First-principles data

formula	system	theory	remark	E(separated products) − E(separated reactants) [eV]
Si dangling bond (Si₂Ge back-bonds) near the interface of SiO$_2$ with Si$_{0.5}$Ge$_{0.5}$(001) strained to the Si lattice	0.8 Å into the Si0.5Ge0.5 from interface 2, total charge 0, reaction: Si• + H2 → Si-H + H	LC-ωPBE	one path at one site in one model; the same calculation in HSE06 missed its lab check	1.01
near-interface trivalent germanium (two Ge back bonds, one O back bond), Al$_2$O$_3$ on Ge(001)	0.9 Å into the Ge from interface 1, the upper (001) face of Ge against Al2O3, total charge 0, reaction: Ge• + HF → Ge-F + H	LC-ωPBE	one path at one site in one model; not checked against measurements	0.73
HfO$_2$/SiO$_2$ stack on Si(110)	Si dangling bond (backed by three Si, a centre of the Pb family) near the interface, 0.6 Å into the Si from interface 4, the lower (110) face of Si against SiO2, total charge 0, reaction: Si• + H2 → Si-H + H	HISS	one path at one site in one model; the same calculation in HSE06 missed its lab check	1.04
In dangling-bond defect (two In–As back bonds, one In–O) in the interfacial region of HfO$_2$ on In-terminated InAs(001)	0.3 Å into the InAs from interface 1, the upper cation-terminated (001) face of InAs against HfO2, total charge 0, reaction: In• + HCl → In-Cl + H	r²SCAN+rVV10	one path at one site in one model; not checked against measurements	0.76
Ga dangling bond with two As and one O back-bond near the Al$_2$O$_3$/Ga-terminated GaAs(001) interface	0.5 Å into the GaAs from interface 2, the lower cation-terminated (001) face of GaAs against Al2O3, total charge 0, reaction: Ga• + HCl → Ga-Cl + H	HISS	one path at one site in one model; an end point may not be fully relaxed; may include a change elsewhere in the stack; not checked against measurements	0.71